InTe (Fm-3m) by DFT-PBEsol (remark: the same as without the splitting, since it is a metal in PBEsol) -> top Γ-point phonon frequency ν_max with the long-range dipole-dipole (LO-TO) correction 89.7 1/cm
PbFCl-type BiOBr by DFT (LDA) -> top Γ-point phonon frequency ν_max with the long-range dipole-dipole (LO-TO) correction 517 1/cm
ZrSnS₃ (Pnma, #62) by r2SCAN+D3 -> top Γ-point phonon frequency ν_max with the long-range dipole-dipole (LO-TO) correction 340 1/cm
Ti₂InC MAX phase by revPBE (remark: the same as without the splitting, since it is a metal in revPBE) -> top Γ-point phonon frequency ν_max with the long-range dipole-dipole (LO-TO) correction 613 1/cm
orthorhombic Ta₃N₅ by B3LYP -> top Γ-point phonon frequency ν_max with the long-range dipole-dipole (LO-TO) correction 957 1/cm
stannite Cu₂CoSnS₄ by DFT (r2SCAN) (remark: with PBEsol+U's ε∞) -> top Γ-point phonon frequency ν_max with the long-range dipole-dipole (LO-TO) correction 345 1/cm
Nb2AlC MAX phase (P63/mmc) by DFT (LDA) (remark: the same as without the splitting, since it is a metal in LDA) -> top Γ-point phonon frequency ν_max with the long-range dipole-dipole (LO-TO) correction 663 1/cm
matlockite-type BiOCl by r2SCANh -> top Γ-point phonon frequency ν_max with the long-range dipole-dipole (LO-TO) correction 552 1/cm
covellite CuS by revTPSS (remark: the same as without the splitting, since it is a metal in revTPSS) -> top Γ-point phonon frequency ν_max with the long-range dipole-dipole (LO-TO) correction 435 1/cm
sylvanite (AgAuTe₄) by optB88-vdW (remark: the same as without the splitting, since it is a metal in optB88-vdW) -> top Γ-point phonon frequency ν_max with the long-range dipole-dipole (LO-TO) correction 159 1/cm
YbTe (Fm-3m) by PBE+D3 (remark: the same as without the splitting, since it is a metal in PBE+D3) -> top Γ-point phonon frequency ν_max with the long-range dipole-dipole (LO-TO) correction 126 1/cm [expt.: zone-centre LO phonon = 145 cm⁻¹ (IR)]
WTe2 (Pmn21) by LAK (remark: the same as without the splitting, since it is a metal in LAK) -> top Γ-point phonon frequency ν_max with the long-range dipole-dipole (LO-TO) correction 235 1/cm
Li₂GeO₃ (Cmc2₁, #36) by r2SCAN+D4 -> top Γ-point phonon frequency ν_max with the long-range dipole-dipole (LO-TO) correction 908 1/cm
rock-salt PbTe (Fm3̄m, #225) by r2SCAN+D4 -> top Γ-point phonon frequency ν_max with the long-range dipole-dipole (LO-TO) correction 117 1/cm, longitudinal-optical (LO) phonon frequency at the Brillouin zone center 117 1/cm [expt.: zone-centre LO phonon = 112 cm⁻¹]
TmPO4 (I41/amd) by DFT (r2SCAN) -> top Γ-point phonon frequency ν_max with the long-range dipole-dipole (LO-TO) correction 1194 1/cm
URu₂Si₂ (I4/mmm, #139) by DFT-PBE (remark: the same as without the splitting, since it is a metal in PBE) -> top Γ-point phonon frequency ν_max with the long-range dipole-dipole (LO-TO) correction 438 1/cm